Simulation summary

DFT-PBEsol predicts that Si at the Σ5 (310)[001] symmetric tilt grain boundary in bcc Ta (one solute atom per 1.04 nm²) (remark: only its sign in r2SCAN was checked against measurements; the cut leaves faces that lie above the crystal's plain ones) has an effect of solute on work of separation, per solute atom, Rice-Wang (positive = cohesion-enhancing, negative = embrittling), ground-state solute site on either fracture surface of -0.55 eV.
r2SCAN on r2SCAN+rVV10 geometries gives a surface Si atom (bonded to Si and 2 Ge, and to Cl and Ti of the adsorbate; 0.7 Å below the adsorbate-free surface's top heavy atom) beside reacted TiCl4 (split into Cl3Ti (on Ge and Si) and Cl (on Si)) on clean Si$_{0.5}$Ge$_{0.5}$(100)-p(2×2) with buckled dimers (adsorbed at a surface density of 0.82 × 10¹⁴ per cm²) (remark: one random arrangement of the alloy; other products may be lower) a Bader charge on Si in the ground state of 0.36 e and a Q$_{Bader}$ of Si (final state, incl. core-hole charge) of -0.39 e.
DFT-PBEsol gives monoclinic ZrO$_2$ (P21/c) alloyed with Ti at 12.5% of the metal sites (coherent with the (111) plane of the polar phase at 0% biaxial strain, in its own most stable orientation, one SQS supercell (Zr$_{28}$Ti$_4$O$_{64}$)) (remark: not checked against measurements; the monoclinic phase is strongly distorted) a relative energy (polar Pca2_1 film = 0) of 14.6 meV per formula unit.
r2SCAN on r2SCAN+rVV10 geometries gives a Si atom (bonded to 3 C and Cl) of intact adsorbed SiMe3Cl on fluorinated m-HfO$_2$(001) with 7.6 bridging F/nm² (adsorbed at a surface density of 0.95 × 10¹⁴ per cm²) (remark: one of several forms of this termination; the surface is metastable, as it has a lower form; at best metastable, as a reacted form is lower) a Bader charge on Si in the ground state of 2.79 e, a Q$_{Bader}$ of Si (final state, incl. core-hole charge) of 1.88 e and an increase in the adsorbate's Bader electron population with the core hole (an overestimate of the charge transfer) of 0.08.